Relaxed structures from a DFT study of interstitial Zn at the Sb core of the 90° Shockley partial in GaSb (F-43m)

They can include metastable forms and reference structures, such as a clean host or a free molecule. Learned potentials proposed many of the starting structures, and made any amorphous part.

The defect in the dipole's cell (Ga288Sb288Zn, charge +2), relaxed in r2SCAN:
577
Lattice="21.2393 -21.3152 0.0118 23.7565 21.3152 -0.032 0 0 17.3492" pbc="T T T"
Sb 22.12 -18.206 0.012
Ga 24.599 -17.308 0.012
Sb 24.486 -14.651 0.007
Sb 16.971 -14.642 0.009
Ga 19.479 -13.754 0.012
Ga 26.954 -13.717 0.002
Sb 11.888 -11.083 0.019
Sb 19.438 -11.092 0.008
Sb 26.92 -11.075 -0.001
Ga 21.945 -10.215 0.005
Sb 21.971 -7.556 0.006
Sb 29.431 -7.561 -0.006
Ga 24.475 -6.674 0.002
Ga 31.923 -6.697 0.014
Ga 9.31 -6.623 0.015
Ga 16.982 -6.647 -0.001
Sb 9.218 -3.955 0.017
Sb 24.577 -4.018 0.002
Sb 31.979 -4.045 0.017
Ga 4.155 -3.104 0.017
Ga 19.649 -3.112 -0.001
Ga 27.073 -3.128 -0.003
Sb 19.996 -0.463 -0.002
Ga 1.235 0.451 0.03
Sb 38.351 3.049 0.001
Sb 22.855 3.099 -0.006
Sb 15.522 3.228 -0.001
Ga 25.38 4.006 -0.007
Ga 40.845 4.013 -0.013
Ga 17.999 4.05 -0.002
Sb 18.072 6.684 0.004
Sb 25.503 6.665 -0.004
Sb 33.11 6.657 0.018
Ga 28.023 7.546 -0.003
Ga 35.644 7.542 -0.008
Ga 20.557 7.559 -0.005
Sb 13.125 10.179 -0.017
Sb 20.581 10.207 0.001
Sb 28.067 10.212 -0.003
Ga 15.612 11.041 0.024
Ga 23.067 11.104 -0.009
Ga 30.584 11.098 0.01
Sb 23.029 13.762 -0.011
Sb 30.56 13.77 -0.006
Ga 18.063 14.563 -0.017
Ga 25.523 14.654 -0.013
Sb 25.414 17.314 -0.02
Ga 20.412 18.178 -0.019
Sb 3.775 -0.447 0.095
Ga 8.598 0.432 0.079
Ga 33.059 3.973 0.068
Sb 15.587 13.679 0.066
Ga 34.478 -3.24 0.181
Ga 14.947 0.668 0.331
Sb 35.041 -0.658 0.698
Ga 12.658 0.658 1.338
Sb 37.678 -0.673 1.941
Sb 13.228 -3.862 2.005
Sb 11.877 3.148 2.026
Sb 30.627 -11.1 2.145
Ga 13.174 -6.552 2.095
Ga 15.854 -3.05 2.142
Sb 31.077 -0.495 2.082
Ga 26.209 0.448 2.107
Ga 42.521 0.47 2.138
Ga 7.035 4.055 2.12
Ga 14.292 4.139 2.132
Ga 9.42 7.586 2.1
Sb 21.658 17.286 2.15
Ga 24.129 18.191 2.147
Sb 18.388 -18.195 2.177
Ga 20.878 -17.294 2.181
Sb 20.749 -14.641 2.176
Sb 28.187 -14.621 2.152
Ga 15.657 -13.797 2.178
Ga 23.242 -13.757 2.173
Sb 15.65 -11.108 2.17
Sb 23.198 -11.101 2.17
Ga 33.129 -10.287 2.159
Ga 10.624 -10.163 2.193
Ga 18.172 -10.212 2.179
Ga 25.688 -10.206 2.171
Sb 33.116 -7.66 2.163
Sb 25.712 -7.554 2.168
Sb 10.637 -7.465 2.18
Sb 18.207 -7.538 2.186
Ga 20.733 -6.665 2.177
Ga 28.208 -6.677 2.16
Sb 5.459 -3.968 2.194
Sb 20.853 -4 2.186
Sb 28.297 -4.021 2.155
Ga 38.024 -3.288 2.173
Ga 30.794 -3.155 2.181
Ga 23.376 -3.103 2.172
Ga 7.97 -3.026 2.228
Sb 16.403 -0.432 2.242
Sb 23.677 -0.449 2.167
Ga 18.895 0.444 2.201
Ga 5.084 0.457 2.247
Sb 4.596 3.102 2.17
Sb 19.151 3.1 2.17
Sb 26.624 3.092 2.153
Ga 36.934 3.855 2.159
Ga 21.648 3.995 2.166
Ga 29.195 3.964 2.176
Sb 29.296 6.641 2.157
Sb 36.886 6.567 2.152
Sb 21.768 6.652 2.166
Sb 14.352 6.751 2.17
Ga 31.839 7.514 2.207
Ga 16.85 7.553 2.173
Ga 24.266 7.557 2.164
Sb 16.856 10.187 2.187
Sb 24.309 10.219 2.164
Sb 31.868 10.207 2.179
Ga 19.336 11.078 2.169
Ga 26.814 11.112 2.163
Sb 19.297 13.726 2.169
Sb 26.792 13.778 2.159
Ga 21.772 14.631 2.159
Ga 29.301 14.68 2.166
Sb 23.783 20.852 2.156
Ga 35.59 -6.808 2.271
Sb 34.281 2.995 2.273
Sb 35.567 -4.174 2.37
Sb 7.672 -0.362 2.412
Ga 33.547 0.411 2.637
Sb 12.668 -0.38 3.87
Ga 12.074 -2.978 4.226
Ga 29.873 0.45 4.228
Ga 38.678 0.453 4.207
Ga 10.677 4.1 4.225
Sb 22.126 -18.203 4.349
Ga 24.605 -17.305 4.35
Sb 16.97 -14.65 4.342
Sb 24.478 -14.655 4.342
Ga 19.48 -13.761 4.342
Ga 26.958 -13.769 4.336
Sb 19.445 -11.099 4.341
Sb 26.904 -11.123 4.335
Ga 29.388 -10.256 4.32
Ga 14.393 -10.162 4.328
Ga 21.953 -10.217 4.338
Sb 21.987 -7.557 4.338
Sb 29.38 -7.623 4.328
Sb 14.41 -7.468 4.303
Ga 31.881 -6.852 4.331
Ga 24.489 -6.66 4.334
Sb 31.878 -4.234 4.326
Sb 24.608 -4.003 4.33
Ga 27.113 -3.111 4.323
Sb 27.379 -0.455 4.29
Sb 41.246 -0.467 4.25
Ga 1.254 0.459 4.327
Sb 15.441 3.099 4.278
Sb 22.866 3.101 4.334
Sb 38.321 3.094 4.316
Sb 8.204 3.222 4.322
Ga 17.927 3.98 4.332
Ga 25.393 4.003 4.323
Ga 40.844 4.005 4.304
Sb 18.04 6.635 4.341
Sb 10.655 6.73 4.256
Sb 25.518 6.668 4.327
Ga 20.53 7.526 4.332
Ga 35.631 7.506 4.332
Ga 13.13 7.594 4.336
Ga 28.041 7.559 4.323
Sb 13.118 10.218 4.34
Sb 20.566 10.179 4.333
Sb 28.092 10.234 4.325
Ga 23.053 11.088 4.333
Ga 30.613 11.146 4.337
Sb 23.018 13.747 4.329
Sb 30.624 13.834 4.328
Ga 18.061 14.583 4.348
Ga 25.51 14.639 4.325
Sb 25.391 17.298 4.317
Ga 20.419 18.194 4.315
Sb 11.883 -11.109 4.353
Ga 16.954 -6.613 4.352
Ga 9.391 -6.503 4.357
Sb 39.229 -4.085 4.367
Sb 17.042 -3.939 4.363
Sb 9.414 -3.791 4.358
Ga 4.124 -3.119 4.35
Ga 19.612 -3.091 4.351
Sb 3.761 -0.458 4.351
Sb 19.968 -0.442 4.428
Ga 15.152 0.428 4.392
Ga 22.509 0.452 4.371
Sb 30.439 3.062 4.359
Sb 33.095 6.591 4.4
Ga 15.621 11.028 4.363
Sb 15.605 13.657 4.401
Ga 34.29 -3.297 4.542
Ga 33.061 3.893 4.457
Ga 8.786 0.656 4.679
Sb 33.803 -0.709 5.098
Ga 11.069 0.644 5.691
Sb 31.143 -0.675 6.255
Sb 37.673 -0.51 6.429
Ga 42.505 0.456 6.42
Sb 11.825 3.133 6.374
Ga 9.429 7.572 6.443
Sb 18.361 -18.205 6.512
Ga 20.859 -17.307 6.516
Sb 20.737 -14.65 6.516
Sb 28.185 -14.613 6.521
Ga 23.233 -13.769 6.514
Ga 15.704 -13.743 6.509
Sb 15.673 -11.072 6.494
Sb 23.187 -11.111 6.511
Sb 30.63 -11.106 6.487
Ga 33.119 -10.256 6.521
Ga 10.625 -10.172 6.521
Ga 18.194 -10.198 6.507
Ga 25.677 -10.222 6.501
Sb 25.695 -7.572 6.505
Sb 33.11 -7.629 6.528
Sb 10.636 -7.475 6.521
Sb 18.229 -7.535 6.502
Ga 20.752 -6.66 6.504
Ga 28.189 -6.714 6.499
Ga 13.169 -6.558 6.491
Sb 28.25 -4.07 6.501
Sb 5.434 -4 6.509
Sb 20.878 -4 6.501
Sb 13.216 -3.865 6.479
Ga 30.74 -3.277 6.477
Ga 37.967 -3.176 6.507
Ga 7.932 -3.051 6.506
Ga 23.404 -3.104 6.501
Sb 23.75 -0.455 6.511
Ga 26.263 0.472 6.488
Sb 4.595 3.116 6.508
Sb 19.126 3.089 6.507
Sb 26.619 3.117 6.5
Ga 14.309 4.001 6.462
Ga 21.637 3.984 6.497
Ga 29.167 4.004 6.495
Ga 37.044 3.988 6.523
Ga 7.047 4.067 6.518
Sb 21.762 6.646 6.501
Sb 14.331 6.651 6.485
Sb 29.284 6.668 6.501
Sb 36.952 6.656 6.5
Ga 16.82 7.52 6.508
Ga 24.265 7.543 6.495
Ga 31.821 7.541 6.536
Sb 16.845 10.163 6.529
Sb 24.306 10.205 6.498
Sb 31.862 10.223 6.512
Ga 19.331 11.049 6.502
Ga 26.811 11.094 6.494
Sb 19.306 13.696 6.501
Sb 26.781 13.758 6.491
Ga 21.77 14.637 6.495
Ga 29.287 14.652 6.491
Sb 21.663 17.298 6.488
Ga 24.136 18.203 6.487
Sb 23.809 20.867 6.464
Ga 35.6 -6.812 6.578
Sb 35.572 -4.181 6.644
Ga 15.808 -3.012 6.554
Sb 7.339 -0.435 6.612
Ga 18.665 0.448 6.586
Ga 4.861 0.456 6.554
Sb 34.525 3.059 6.63
Sb 16.065 -0.351 6.737
Ga 35.25 0.489 6.954
Sb 11.064 -0.415 8.204
Ga 30.133 0.446 8.54
Ga 38.909 0.429 8.549
Sb 14.445 -7.516 8.639
Ga 11.721 -3.01 8.552
Sb 27.547 -0.459 8.596
Sb 41.393 -0.47 8.622
Sb 30.474 3.089 8.631
Ga 10.692 4.082 8.558
Sb 10.646 6.71 8.611
Ga 13.134 7.551 8.65
Sb 22.121 -18.206 8.686
Ga 24.6 -17.308 8.686
Sb 24.486 -14.651 8.682
Sb 16.972 -14.638 8.683
Ga 19.481 -13.75 8.686
Ga 26.954 -13.719 8.677
Sb 11.882 -11.097 8.694
Sb 19.442 -11.087 8.683
Sb 26.919 -11.076 8.674
Ga 14.405 -10.195 8.667
Ga 21.951 -10.207 8.679
Ga 29.412 -10.211 8.655
Sb 29.427 -7.565 8.669
Sb 21.983 -7.545 8.681
Ga 24.491 -6.658 8.676
Ga 31.92 -6.703 8.689
Ga 9.309 -6.623 8.689
Ga 16.982 -6.648 8.674
Sb 31.967 -4.051 8.689
Sb 39.213 -4.107 8.652
Sb 9.217 -3.956 8.691
Sb 17.104 -3.986 8.668
Sb 24.61 -3.995 8.677
Ga 4.156 -3.103 8.691
Ga 19.654 -3.111 8.675
Ga 27.121 -3.101 8.669
Sb 20.01 -0.462 8.674
Ga 1.238 0.452 8.705
Ga 22.526 0.452 8.657
Sb 8.268 3.109 8.658
Sb 22.858 3.1 8.669
Sb 38.352 3.057 8.676
Sb 15.52 3.229 8.673
Ga 33.075 3.911 8.737
Ga 25.382 4.007 8.668
Ga 40.846 4.017 8.662
Ga 17.997 4.053 8.672
Sb 33.099 6.604 8.694
Sb 18.07 6.687 8.679
Sb 25.505 6.665 8.67
Ga 28.026 7.547 8.671
Ga 35.629 7.522 8.666
Ga 20.556 7.56 8.67
Sb 13.124 10.18 8.659
Sb 20.581 10.207 8.675
Sb 28.067 10.212 8.67
Ga 15.612 11.037 8.698
Ga 23.068 11.104 8.666
Ga 30.585 11.095 8.683
Sb 15.587 13.673 8.738
Sb 23.03 13.762 8.664
Sb 30.56 13.768 8.668
Ga 18.059 14.566 8.658
Ga 25.523 14.654 8.661
Sb 25.415 17.314 8.655
Ga 20.409 18.178 8.656
Sb 3.778 -0.446 8.77
Ga 8.597 0.432 8.754
Ga 34.47 -3.265 8.855
Ga 14.943 0.669 9.006
Sb 35 -0.686 9.368
Ga 12.654 0.659 10.013
Sb 37.636 -0.666 10.593
Sb 13.228 -3.863 10.678
Sb 11.876 3.149 10.7
Sb 18.39 -18.194 10.849
Sb 28.187 -14.622 10.827
Ga 23.243 -13.755 10.847
Sb 15.651 -11.106 10.845
Sb 23.199 -11.099 10.844
Sb 30.626 -11.101 10.821
Ga 33.126 -10.287 10.835
Ga 25.689 -10.204 10.846
Sb 33.112 -7.66 10.841
Sb 25.715 -7.551 10.844
Ga 28.21 -6.674 10.836
Ga 13.174 -6.553 10.769
Sb 28.304 -4.017 10.839
Ga 38.009 -3.282 10.84
Ga 15.853 -3.05 10.814
Ga 23.393 -3.097 10.843
Sb 31.108 -0.498 10.792
Sb 23.729 -0.446 10.826
Ga 26.284 0.455 10.774
Ga 42.525 0.471 10.807
Sb 4.596 3.102 10.845
Sb 19.15 3.101 10.843
Sb 26.638 3.104 10.824
Ga 36.936 3.859 10.836
Ga 21.647 3.997 10.838
Ga 29.206 3.971 10.823
Ga 7.035 4.055 10.795
Ga 14.291 4.139 10.806
Sb 29.298 6.645 10.832
Sb 36.886 6.568 10.828
Sb 21.768 6.653 10.839
Sb 14.352 6.751 10.844
Ga 9.419 7.585 10.776
Ga 16.85 7.553 10.849
Ga 24.266 7.557 10.838
Sb 24.309 10.218 10.838
Ga 19.336 11.078 10.843
Ga 26.814 11.113 10.836
Sb 19.297 13.725 10.84
Sb 26.792 13.778 10.833
Ga 21.772 14.63 10.833
Ga 29.301 14.68 10.839
Sb 21.659 17.286 10.822
Ga 24.13 18.191 10.82
Sb 23.785 20.852 10.828
Ga 20.88 -17.293 10.855
Sb 20.75 -14.64 10.85
Ga 15.657 -13.795 10.852
Ga 10.624 -10.164 10.865
Ga 18.174 -10.209 10.854
Sb 10.637 -7.466 10.853
Sb 18.211 -7.535 10.86
Ga 35.591 -6.825 10.946
Ga 20.739 -6.66 10.851
Sb 5.459 -3.968 10.868
Sb 20.865 -3.995 10.858
Ga 30.799 -3.156 10.862
Ga 7.969 -3.026 10.902
Sb 16.401 -0.432 10.912
Ga 18.892 0.445 10.867
Ga 5.085 0.458 10.922
Ga 31.842 7.505 10.875
Sb 16.856 10.187 10.863
Sb 31.87 10.201 10.85
Sb 35.565 -4.195 11.04
Sb 34.29 3.009 10.959
Sb 7.673 -0.362 11.087
Ga 33.559 0.441 11.274
Sb 12.667 -0.38 12.543
Ga 12.074 -2.978 12.899
Sb 41.245 -0.467 12.913
Ga 29.88 0.455 12.914
Ga 38.677 0.451 12.862
Ga 10.677 4.1 12.9
Sb 10.655 6.73 12.931
Sb 22.127 -18.203 13.023
Ga 24.605 -17.304 13.024
Sb 16.971 -14.651 13.015
Sb 24.478 -14.654 13.017
Ga 19.481 -13.76 13.016
Ga 26.959 -13.768 13.011
Sb 11.883 -11.107 13.027
Sb 19.446 -11.099 13.015
Sb 26.905 -11.121 13.01
Ga 29.389 -10.253 12.995
Ga 14.393 -10.161 13.002
Ga 21.954 -10.216 13.013
Sb 21.989 -7.556 13.013
Sb 29.38 -7.619 13.006
Sb 14.41 -7.467 12.976
Ga 31.879 -6.844 13.01
Ga 24.491 -6.658 13.01
Ga 16.955 -6.612 13.024
Ga 9.391 -6.502 13.03
Sb 31.882 -4.224 13.012
Sb 39.228 -4.086 13.028
Sb 24.611 -4.001 13.008
Sb 17.042 -3.938 13.034
Sb 9.414 -3.791 13.032
Ga 4.123 -3.119 13.024
Ga 19.612 -3.09 13.019
Ga 27.117 -3.108 13.007
Sb 3.761 -0.458 13.025
Sb 27.389 -0.453 12.989
Ga 1.254 0.46 13
Ga 22.513 0.451 13.018
Sb 15.441 3.099 12.951
Sb 22.867 3.101 13.003
Sb 30.435 3.07 13.018
Sb 38.325 3.093 12.987
Sb 8.204 3.222 12.997
Ga 17.927 3.98 13.006
Ga 25.394 4.002 12.994
Ga 40.847 4.005 12.978
Sb 18.04 6.635 13.016
Sb 25.519 6.668 13
Ga 20.53 7.526 13.006
Ga 35.63 7.508 13.006
Ga 13.13 7.594 13.011
Ga 28.04 7.563 12.994
Sb 13.118 10.218 13.015
Sb 20.566 10.179 13.007
Sb 28.091 10.237 12.999
Ga 15.622 11.027 13.04
Ga 23.053 11.087 13.007
Ga 30.612 11.147 13.006
Sb 23.018 13.747 13.003
Sb 30.623 13.835 13
Ga 18.061 14.583 13.017
Ga 25.51 14.639 12.999
Sb 25.391 17.298 12.991
Ga 20.418 18.194 12.985
Sb 19.969 -0.441 13.088
Ga 15.151 0.427 13.063
Ga 33.054 3.901 13.131
Sb 33.094 6.597 13.077
Sb 15.605 13.655 13.08
Ga 34.302 -3.298 13.204
Ga 8.786 0.656 13.355
Sb 33.822 -0.707 13.713
Ga 11.069 0.643 14.366
Sb 31.175 -0.633 14.948
Sb 11.826 3.132 15.048
Sb 37.71 -0.528 15.09
Ga 42.503 0.456 15.089
Ga 14.31 4 15.137
Ga 29.156 4.009 15.146
Ga 9.429 7.572 15.118
Sb 23.808 20.867 15.136
Sb 18.362 -18.206 15.186
Ga 20.859 -17.307 15.19
Sb 20.738 -14.65 15.19
Sb 28.185 -14.613 15.196
Ga 23.234 -13.767 15.188
Ga 15.707 -13.743 15.183
Sb 15.673 -11.072 15.168
Sb 23.189 -11.11 15.186
Sb 30.631 -11.105 15.162
Ga 33.119 -10.254 15.195
Ga 10.625 -10.168 15.194
Ga 18.193 -10.199 15.181
Ga 25.679 -10.218 15.176
Sb 25.699 -7.567 15.181
Sb 33.111 -7.627 15.203
Sb 10.636 -7.472 15.195
Sb 18.226 -7.536 15.176
Ga 20.747 -6.663 15.178
Ga 28.193 -6.701 15.177
Ga 13.17 -6.556 15.165
Sb 28.259 -4.055 15.187
Sb 5.433 -4.001 15.184
Sb 20.868 -4.004 15.173
Sb 13.216 -3.863 15.152
Ga 30.753 -3.247 15.165
Ga 37.977 -3.193 15.177
Ga 7.932 -3.051 15.18
Ga 23.391 -3.108 15.173
Ga 15.808 -3.012 15.226
Sb 23.711 -0.457 15.172
Ga 4.86 0.455 15.229
Ga 26.208 0.466 15.16
Sb 4.595 3.116 15.183
Sb 19.127 3.088 15.179
Sb 26.609 3.108 15.174
Ga 21.638 3.982 15.169
Ga 37.055 3.991 15.196
Ga 7.046 4.067 15.193
Sb 14.332 6.65 15.16
Sb 21.762 6.644 15.175
Sb 29.28 6.673 15.173
Sb 36.953 6.66 15.173
Ga 16.82 7.52 15.184
Ga 24.265 7.542 15.169
Ga 31.816 7.556 15.206
Sb 16.846 10.162 15.206
Sb 24.306 10.205 15.172
Sb 31.86 10.234 15.184
Ga 19.332 11.049 15.176
Ga 26.811 11.094 15.169
Sb 19.305 13.696 15.172
Sb 26.781 13.759 15.166
Ga 21.77 14.637 15.169
Ga 29.287 14.652 15.164
Sb 21.662 17.298 15.16
Ga 24.135 18.203 15.16
Ga 35.599 -6.804 15.254
Sb 35.573 -4.173 15.319
Sb 7.339 -0.435 15.287
Ga 18.666 0.447 15.252
Sb 34.52 3.067 15.305
Sb 16.067 -0.352 15.408
Ga 35.298 0.484 15.584
Sb 11.065 -0.415 16.879
Ga 32.493 0.932 17.069
Ga 11.722 -3.009 17.226
Ga 38.917 0.422 17.228
Ga 10.692 4.082 17.233
Ga 14.41 -10.188 17.341
Ga 29.413 -10.208 17.33
Sb 14.446 -7.511 17.313
Sb 39.218 -4.113 17.328
Sb 17.101 -3.985 17.343
Sb 27.403 -0.5 17.286
Sb 41.402 -0.47 17.296
Ga 22.507 0.452 17.33
Zn 29.819 0.456 17.29
Sb 8.268 3.109 17.332
Sb 30.448 3.105 17.299
Sb 10.646 6.71 17.285
Ga 13.135 7.55 17.324
